Crystal	Symmetry	Case	Method	Result
AlInO3(10-10) surface	P63/mmc, No. 194	8.5-Å-thick slab	HSE06@PBE	CBM depth below vacuum 4.0 eV
NbSi3C4	P3m1, No. 156	-	DFT-PBE	lattice parameter a 3.149 Å; c-axis length 10.67 Å